Calculated properties

1. Na2PbI4 in Cmmm, #65: PET-OMat-S (machine-learned potential) formation energy -1.1 eV per atom
2. alpha-TeO2 in P41212, Mo substituting for Te, 12.5% Mo: DFT-HSE06 (remark: doubtful: differences from other cells or methods may come from unequal k-meshes, smearings or other settings) largest spin moment on one atom 1.220 μB
3. UAsS in P4/nmm, #129, neutral missing sulfur atom (v_S), supercell of 24 atoms: DFT-r2SCAN density of states within about 0.4 eV of the Fermi level 0.738 states/eV per atom, spin polarisation near the Fermi level 70.56 %, net spin moment of the cell 22.89 μB, largest spin moment on one atom 2.671 μB
4. CsH2N in P21/m, #11: DFT-HSE06 volume 19 Å³ per atom
5. Ga2BAs2Sb in Imm2, (100) surface, 9.7 Å film: DFT-r2SCAN electron affinity 4.2 eV
6. GaPO2S2 in P1, #1, iodine atom occupying a sulfur lattice site (I_S) (site 1 of 2), substituted fraction x = 1/12: r2SCAN0 computed gap between filled and empty levels 2.574 eV, net spin moment of the cell 1 μB, largest spin moment on one atom 0.250 μB
7. CoPd3Si4 in Pm, #6: r2SCAN+rVV10+SOC density of states within about 0.4 eV of the Fermi level 0.263 states/eV per atom
8. Fe8Al in I4/mmm, #139, neutral interstitial hydrogen (H_i), supercell of 27 atoms: DFT-PBEsol density of states within about 0.4 eV of the Fermi level 0.920 states/eV per atom, spin polarisation near the Fermi level 23.99 %, net spin moment of the cell 47.07 μB, largest spin moment on one atom 2.196 μB
9. Mg3SnSe4 in I-42m, #121: DFT-PBEsol (remark: doubtful) electron effective mass 0.57 electron masses
10. PdAl3 in P21/m, #11, cadmium atom occupying an aluminum lattice site (Cd_Al) (3-fold site), with 2.08% cadmium: DFT-PBEsol lattice constant a 3.339 Å, lattice constant b 8.151 Å, lattice constant c 4.954 Å, mean distance from the doped site to its 3 nearest neighbours 2.773 Å, change in volume per atom 0.789 %
11. CeIrIn5 in P4/mmm, #123: HISS density of states within about 0.4 eV of the Fermi level 0.279 states/eV per atom, spin polarisation near the Fermi level -3.59 %, largest spin moment on one atom 0.994 μB
12. Bi2Sb2STe5 in Cm, sheet, 1 layer: SCAN ionization energy 5.2 eV
13. Mg3Zn4O7 in Imm2, neutral O vacancy (site 3 of 4), 28-atom cell, from the pure elements: r2SCAN+D3(BJ)-ATM (remark: doubtful: it includes the strain energy of another functional's geometry) formation energy 4.7 eV
14. (11-20)-oriented Sc2InS surface in R3m, #160, t_film = 3.5 Å: r2SCAN+SOC surface energy 1.1 J/m²
15. chalcopyrite CuBS2, nickel atom occupying a copper lattice site (Ni_Cu), substituted fraction x = 1/8: DFT (LDA) (remark: doubtful: it includes the strain energy of another functional's geometry) substitution energy 0.5 eV
16. MnNiN2 in I-42d, #122: DFT-HSE06 computed band gap 0.0 eV
17. Ba4SbTe2Br in I4/mmm, (100) surface, 6.9 Å film: MACE-MPA-0 (machine-learned potential) surface energy 0.2 J/m²
18. EuGa in C2/m, (001) surface, 5.2 Å film: HISS density of states within about 0.2 eV of the Fermi level 0.575 states/eV per atom, spin polarisation near the Fermi level -35.37 %, largest spin moment on one atom 7.084 μB
19. (010)-oriented SrYAuSe3 surface in P21/m, #11, t_film = 4.1 Å: GAM ionization energy 5.0 eV
20. NiCu3O6 in Cmmm, #65: DFT-PBEsol density of states within about 0.4 eV of the Fermi level 0.715 states/eV per atom, spin polarisation near the Fermi level -5.77 %, largest spin moment on one atom 0.540 μB
21. CrNi3Te4 in P-43m, #215, neutral interstitial boron (B_i), supercell of 32 atoms: PBEsol+DMFT largest lasting moment of a d shell in the paramagnet 0.575 μB, largest instantaneous moment of a d shell 2.208 μB
22. CaSnO3 in Cmcm: mBEEF (remark: doubtful) hole mass (harmonic mean over directions) 1.474 m_e
23. (001)-oriented Au4Al surface in P213, #198, t_film = 3.5 Å: N12 (remark: doubtful: it includes the strain energy of another functional's geometry) surface energy 0.9 J/m²
24. AuIn in P63/mmc, #194: DFT-HSE06 density of states within about 0.4 eV of the Fermi level 0.351 states/eV per atom